- cubic diamond (carbon), Al(C)–S(C) complex, charge 0, spin 1/2, about Cs symmetry, nucleus: C with 4 C at 1.51 to 1.55 Å, 3.92 Å from the atom with the most spin, mean of 2 alike: r2SCAN on HSE06 geometries (remark: in a test radical the isotropic part was over 25% off the all-electron value) isotropic ¹³C hyperfine coupling constant 32.1 MHz, axial component b of the carbon-13 hyperfine tensor (A∥ = a + 2b) 1.91 MHz
- 3C-silicon carbide (space group F-43m), B(C)–N(C) complex, 3C polytype, charge +1, spin 1/2, about Cs symmetry, nucleus: C with 4 Si at 1.89 to 1.90 Å, 3.07 Å from the atom with the most spin, mean of 2 alike: r2SCAN on HSE06 geometries (remark: in a test radical the isotropic part was over 25% off the all-electron value) isotropic ¹³C hyperfine coupling constant 21.4 MHz, axial component b of the carbon-13 hyperfine tensor (A∥ = a + 2b) 8.76 MHz